r2SCAN+rVV10 predicts that the etch step (*Si)2SiBr2 + F2(g) → (*Si)SiBr2F + *SiF (F2 breaking the Si-Si back bond; once the site has reacted with 1 Br2) on Si(100)-(2×1):Br with one Br per dimer atom (periodic slab with a lateral area of 1.18 nm²) (remark: includes the strain of a crowded layer; one ligand starts as a bridge to another atom; other bonds change too) has a ZPE correction to the reaction energy (separated reactants → product) of 0.09 eV.